Within ωB97M-V//r²SCAN+rVV10, bis(ethylcyclopentadienyl)ruthenium adsorbed on a full inhibitor layer of (tert-butyl)(dimethylamino)dimethylsilane (bound by SiMe2(tBu)(NMe2) + H* → SiC6H15* + C2H7N; 2.1 per nm²) on a-SiO₂ slab with 4.1 surface OH per nm² (cell footprint 1.45 nm²) (remark: not checked against measurements; one patch of a glass that a learned potential made; the slab has a lower form) is found to have a molecular ΔE_ads (negative for binding) of -0.95 eV.

Within transition-state theory on HSE06-D3(BJ)//r²SCAN+rVV10, the reaction MoO2Cl2 → MoO2Cl* + Cl* at a full inhibitor layer of bis(dimethylamino)dimethylsilane (bound by SiMe2(NMe2)2 + H* → SiC4H12N* + C2H7N; 1.7 per nm²) on a-HfO₂ slab with 6.7 surface OH per nm² (1.19 nm² surface unit cell, gas-phase pressure of 10 Pa) (remark: not checked against measurements; from a constrained structure, not a true saddle; in the adsorbed product the ligand only bridges to the surface; no saddle was found; one patch of a glass that a learned potential made; the product can fall back, so it assumes a further step that takes 1 s; with estimated vibrations) is found to have a base-10 logarithm of the per-site net rate in s⁻¹ at 250 °C, assuming no competing reactions of -0.7, a base-10 logarithm of the per-site net rate in s⁻¹ at 400 °C, assuming no competing reactions of -1.8 and a base-10 logarithm of the per-site net rate in s⁻¹ at 550 °C, assuming no competing reactions of -3.9.

Within r²SCAN+rVV10, the reaction RuO4 → RuO4* (between the inhibitors) at a full inhibitor layer of 1-octanethiol (bound by OctSH → C8H17S* + ½ H2; 5.7 per nm²) on bare Ru(0001) slab (cell footprint 1.57 nm²) (remark: not checked against measurements; the adsorbed precursor is ionized, so this holds only at about one per cell; the inhibitors move aside, over an unknown barrier; the top may be a constrained point on the way into the layer) is found to have a reaction barrier from the adsorbed state of 0.60 eV.

The reaction [C4H9S]* + SiH3(NiPr2) → NiPr2* + [C4H9S]SiH3 (SiH3(NiPr2) = (diisopropylamino)silane) at a full inhibitor layer of butanethiol (bound by BuSH → C4H9S* + ½ H2; 6.1 per nm²), less one molecule per cell, on bare W(110) slab (1.48 nm² surface unit cell, gas-phase pressure of 10 Pa) was studied in transition-state theory on rev-vdW-DF2//r²SCAN+rVV10 (remark: not checked against measurements; from a constrained structure, not a true saddle; the final products' energy is unknown; the reference layer relaxed to a lower form; with estimated vibrations), where its base-10 logarithm of the per-site net rate in s⁻¹ at 150 °C, assuming no competing reactions equals -33.6, its base-10 logarithm of the per-site net rate in s⁻¹ at 250 °C, assuming no competing reactions equals -27.5 and its base-10 logarithm of the per-site net rate in s⁻¹ at 350 °C, assuming no competing reactions equals -23.3.

Within rev-vdW-DF2//r²SCAN+rVV10, the reaction AlHMe2 → C2H6Al* + H* (by C-H scission, on the surface's metal atoms; AlHMe2 = hydridodimethylaluminium) at a full inhibitor layer of butanethiol (bound by BuSH → C4H9S* + ½ H2; 5.6 per nm²) on clean TiN(100) (cell footprint 1.78 nm²) (remark: not checked against measurements; an unconfirmed saddle; its electronic state is in doubt; other bonds change too; the inhibitors move aside, over an unknown barrier; the reference layer relaxed to a lower form) is found to have a reaction barrier from the adsorbed state of 2.23 eV.

Within transition-state theory on optB88-vdW//r²SCAN+rVV10, the reaction HfCp2Me2 → HfC11H13* + CH3* (HfCp2Me2 = bis(cyclopentadienyl)dimethylhafnium) at a full inhibitor layer of aniline (bound by aniline → C6H6N* + ½ H2; 5.4 per nm²), less one molecule per cell, on bare Cu(111) slab (1.48 nm² surface unit cell, gas-phase pressure of 10 Pa) (remark: not checked against measurements; a surface atom is drawn up, over an unknown barrier; from a constrained structure, not a true saddle; with estimated vibrations) is found to have a log10 of the first-order rate constant for reaction of the adsorbed species, in s⁻¹, at 250 °C of -29.9.